DFT results

Within r2SCAN+U+rVV10 shifted to the HSE06 gap, CsRbCoCl4 (#11) is found to have a refractive index in the long-wavelength limit of 1.65, a high-frequency relative permittivity of 2.72, a refractive index n (λ = 589 nm) of 1.67, a long-wavelength refractive-index anisotropy of 0.008, a birefringence Δn at 589 nm of 0.009 and an Abbe value of 43. GdTeI (#59) was studied in r2SCAN+rVV10 shifted to the HSE06 gap, where its refractive index in the long-wavelength limit equals 2.50, its high-frequency relative permittivity equals 6.25, its refractive index n (λ = 589 nm) equals 2.82, its long-wavelength refractive-index anisotropy equals 0.231, its birefringence Δn at 589 nm equals 0.451 and its E_onset (direct absorption, α = 1/μm) equals 2.46 eV. CsTiS2 (#40) was studied in r2SCAN+rVV10 shifted to the HSE06 gap, where its refractive index in the long-wavelength limit equals 2.03, its high-frequency relative permittivity equals 4.13, its refractive index n (λ = 589 nm) equals 2.18, its long-wavelength refractive-index anisotropy equals 0.407, its birefringence Δn at 589 nm equals 0.545 and its E_onset (direct absorption, α = 1/μm) equals 2.41 eV. Ag3PS4 (Pmn21) was studied in r2SCAN shifted to the HSE06 gap, where its refractive index in the long-wavelength limit equals 2.48, its high-frequency relative permittivity equals 6.17, its refractive index n (λ = 589 nm) equals 2.65, its long-wavelength refractive-index anisotropy equals 0.049, its birefringence Δn at 589 nm equals 0.045 and its E_onset (direct absorption, α = 1/μm) equals 2.68 eV. Tl2MnTeO6 (P-31c) was studied in r2SCAN+U+rVV10 shifted to the HSE06 gap, where its refractive index in the long-wavelength limit equals 2.27, its high-frequency relative permittivity equals 5.14, its refractive index n (λ = 589 nm) equals 2.47, its long-wavelength refractive-index anisotropy equals 0.078, its birefringence Δn at 589 nm equals 0.124 and its E_onset (direct absorption, α = 1/μm) equals 2.30 eV. Rb3OsO4(OH)2 (#11) was studied in r2SCAN shifted to the HSE06 gap, where its refractive index in the long-wavelength limit equals 1.85, its high-frequency relative permittivity equals 3.42, its refractive index n (λ = 589 nm) equals 2.00, its long-wavelength refractive-index anisotropy equals 0.136, its birefringence Δn at 589 nm equals 0.244 and its E_onset (direct absorption, α = 1/μm) equals 2.14 eV. Ba3Co2RuO9 (Cm) was studied in r2SCAN+U shifted to the HSE06 gap, where its refractive index in the long-wavelength limit equals 2.36, its high-frequency relative permittivity equals 5.56, its refractive index n (λ = 589 nm) equals 2.52, its long-wavelength refractive-index anisotropy equals 0.159, its birefringence Δn at 589 nm equals 0.220 and its E_onset (direct absorption, α = 1/μm) equals 2.69 eV. Within r2SCAN shifted to the HSE06 gap, KNaNbOF5 (#33) is found to have a refractive index in the long-wavelength limit of 1.51, a high-frequency relative permittivity of 2.28, a refractive index n (λ = 589 nm) of 1.53, a long-wavelength refractive-index anisotropy of 0.090, a birefringence Δn at 589 nm of 0.097 and an Abbe value of 54. K2CuGeBr5 (Cmc21) was studied in r2SCAN+rVV10 shifted to the HSE06 gap, where its refractive index in the long-wavelength limit equals 1.98, its high-frequency relative permittivity equals 3.92, its refractive index n (λ = 589 nm) equals 2.05, its long-wavelength refractive-index anisotropy equals 0.062, its birefringence Δn at 589 nm equals 0.076 and its E_onset (direct absorption, α = 1/μm) equals 3.43 eV. C9H11Cl3N2O5 (#2) was studied in r2SCAN+rVV10 shifted to the HSE06 gap, where its refractive index in the long-wavelength limit equals 1.74, its high-frequency relative permittivity equals 3.04, its refractive index n (λ = 589 nm) equals 1.79, its long-wavelength refractive-index anisotropy equals 0.270, its birefringence Δn at 589 nm equals 0.320 and its Abbe value equals 21. Within r2SCAN shifted to the HSE06 gap, K3Mg2CdF9 (#164) is found to have a refractive index in the long-wavelength limit of 1.43, a high-frequency relative permittivity of 2.05, a refractive index n (λ = 589 nm) of 1.44, a long-wavelength refractive-index anisotropy of 0.002, a birefringence Δn at 589 nm of 0.002 and an Abbe value of 110. Within r2SCAN shifted to the HSE06 gap, Li2CaPaF8 (#82) is found to have a refractive index in the long-wavelength limit of 1.48, a high-frequency relative permittivity of 2.20, a refractive index n (λ = 589 nm) of 1.49, a long-wavelength refractive-index anisotropy of 0.021, a birefringence Δn at 589 nm of 0.022 and an Abbe value of 88.